Q: What does r2SCAN give for Ca2MgPd4Sn3 (space group P-4m2)?
A: The imaginary part of the dielectric constant due to interband transitions at 3 eV is 6.3 and the imaginary part of the dielectric constant due to interband transitions at 5 eV is 5.4.

Q: What does r2SCAN give for Mn6Sn2CN (space group P4/mmm, no. 123)?
A: The imaginary part of the dielectric constant due to interband transitions at 3 eV is 13 and the imaginary part of the dielectric constant due to interband transitions at 5 eV is 8.3.